DFT-r2SCAN run on LuOs8Sc3 [P3m1] finished: mean density of states in a window of roughly ±0.4 eV centred on EF = 0.846 states/eV per atom, enthalpy of mixing ΔH_mix from the P63/mmc end members LuOs2 and ScOs2 = 1.835 meV per atom
DFT-PBE run on TiNbAlC [P-3m1], neutral C-on-Al antisite, 32-atom cell finished: mean density of states in a window of roughly ±0.4 eV centred on EF = 0.433 states/eV per atom
DFT (LDA) run on NbS4Se4TiW2 [P-6m2], antimony substitutional on selenium (site 1 of 2), 25% Sb doping finished: mean density of states in a window of roughly ±0.4 eV centred on EF = 0.543 states/eV per atom
optB88-vdW run on MgO2Pt [R-3m], neutral platinum on the magnesium site, 28 atoms/cell finished: mean density of states in a window of roughly ±0.4 eV centred on EF = 0.633 states/eV per atom
DFT (LDA) run on WSiC2 [R3m] finished: mean density of states in a window of roughly ±0.4 eV centred on EF = 0.421 states/eV per atom
DFT (LDA) run on CHf2N [P-1], molybdenum substitutional on hafnium (next to 2 C and 4 N), 1/16 substitution finished: mean density of states in a window of roughly ±0.4 eV centred on EF = 0.221 states/eV per atom
PW91 run on MoN3W2 [Pmn21], oxygen substitutional on nitrogen (next to 3 Mo and 3 W), 16.7% O doping finished: mean density of states in a window of roughly ±0.4 eV centred on EF = 0.366 states/eV per atom
optB86b-vdW run on fcc Pd, substitutional copper dopant, 1/27 substitution (remark: doubtful) finished: mean density of states in a window of roughly ±0.4 eV centred on EF = 1.485 states/eV per atom
DFT (LDA) run on Mg3Sn [P63/mmc], neutral tin vacancy defect, 24 atoms/cell finished: mean density of states in a window of roughly ±0.4 eV centred on EF = 0.433 states/eV per atom
optB88-vdW run on HfTiIr2Si4 [Pm], Zn substituting for Si (site 4 of 4), under +2% of biaxial strain in the (001) plane (on the ordered crystal's own axes), 6.25% Zn finished: mean density of states in a window of roughly ±0.4 eV centred on EF = 0.513 states/eV per atom
DFT-PBE run on Al2Cd [I4/mmm], neutral Cd vacancy, 27-atom cell finished: mean density of states in a window of roughly ±0.4 eV centred on EF = 0.434 states/eV per atom
DFT-r2SCAN run on CsCl-type HgLi, yttrium substitutional on lithium, 1/16 substitution finished: mean density of states in a window of roughly ±0.4 eV centred on EF = 0.335 states/eV per atom
DFT-PBE run on Al5Ga7C3 [P1] finished: mean density of states in a window of roughly ±0.4 eV centred on EF = 0.261 states/eV per atom
DFT-PBE run on CoGaMn2N [P4/mmm] finished: mean density of states in a window of roughly ±0.4 eV centred on EF = 0.887 states/eV per atom, near-EF spin polarization = -0.60 %, largest atomic spin magnetic moment = 1.539 Bohr magnetons
DFT-PBEsol run on Au2I2P3Te [Pm] finished: mean density of states in a window of roughly ±0.4 eV centred on EF = 0.496 states/eV per atom
DFT-PBEsol run on NbV3O8 [Cmmm], neutral O vacancy (site 2 of 3), 24-atom cell finished: mean density of states in a window of roughly ±0.4 eV centred on EF = 0.485 states/eV per atom, near-EF spin polarization = 57.11 %, total spin magnetic moment of the cell = 8.771 Bohr magnetons, largest atomic spin magnetic moment = 1.161 Bohr magnetons
BLYP run on Mo2W [P-3m1] finished: mean density of states in a window of roughly ±0.4 eV centred on EF = 0.613 states/eV per atom
DFT (LDA) run on 211 MAX phase AlCTi2, neutral aluminum on the titanium site, 32 atoms/cell finished: mean density of states in a window of roughly ±0.4 eV centred on EF = 0.420 states/eV per atom
DFT-PBE run on SnTe8Ti2Zr [P2/m] finished: mean density of states in a window of roughly ±0.4 eV centred on EF = 0.504 states/eV per atom
DFT-PBEsol run on Al2BaLaSi2 [P6/mmm], neutral aluminum vacancy defect, 36 atoms/cell finished: mean density of states in a window of roughly ±0.4 eV centred on EF = 0.624 states/eV per atom
optB86b-vdW run on ordered CoI0.5Cl1.5, 2D form finished: mean density of states in a window of roughly ±0.4 eV centred on EF = 0.884 states/eV per atom, near-EF spin polarization = -73.08 %, largest atomic spin magnetic moment = 2.442 Bohr magnetons
SCAN run on IrO2 [P42/mnm] finished: mean density of states in a window of roughly ±0.4 eV centred on EF = 0.472 states/eV per atom
SCAN run on IrPdPt2Si4 [Pm] finished: mean density of states in a window of roughly ±0.4 eV centred on EF = 0.227 states/eV per atom
DFT (LDA) run on SnPbGeSi [Pmm2] finished: mean density of states in a window of roughly ±0.4 eV centred on EF = 0.228 states/eV per atom, enthalpy of mixing ΔH_mix from the Pmm2 end members Sn2GeSi and Pb2GeSi = 21.11 meV per atom